Calculated properties

Crystal & Case & Functional & Remark & Zn 2p3/2 binding energy shift relative to the substrate peak [eV] & Zn 2p3/2 core-level shift excluding final-state screening, relative to the same line of the substrate [eV] \\
\hline
hydroxylated wurtzite ZnO(0001), with 5.6 bridging OH per nm² & surface Zn atom (bonded to 3 O, and to Cl of the adsorbate; 1.4 Å below the adsorbate-free surface's top heavy atom; Zn-O 1.95 to 1.97 Å, Zn-adsorbate Cl 2.44 Å) beside intact adsorbed HfCl4, coverage 0.92 per nm² & r2SCAN ΔSCF on r2SCAN+rVV10 geometries & its lab check passed, but had no case like this; the slab has an unscreened polarization field; the slab's own field lowers the top's lines by roughly 0.2 eV against the substrate's; a bond of the surface opens & 0.78 & 0.79 \\